| compound | space group | system | method | remark | result |
|---|---|---|---|---|---|
| NbMo3Se6Te2 | P1 | bismuth atom occupying a tellurium lattice site (next to 1 Mo and 2 Nb), 1 in 4 | rVV10 | doubtful: it relaxed to a cell whose proportions differ from the given one's by over 8% | mean density of states in a window of roughly ±0.4 eV centred on E_F 0.266 states/eV per atom |
| BaFeCoP2 | I-4m2 | neutral iron-on-cobalt antisite, 25-atom cell | HSE12 | - | mean density of states in a window of roughly ±0.4 eV centred on E_F 0.210 states/eV per atom |
| Ca3Ag6Sn5Si | Fmm2 | - | r²SCAN | - | mean density of states in a window of roughly ±0.4 eV centred on E_F 0.331 states/eV per atom; mixing enthalpy with respect to I4/mmm CaAg2Si2 and I4/mmm CaAg2Sn2 10.76 meV per atom |
| Pt5SSe4Te5 | P3m1 | - | HISS | - | mean density of states in a window of roughly ±0.4 eV centred on E_F 0.261 states/eV per atom |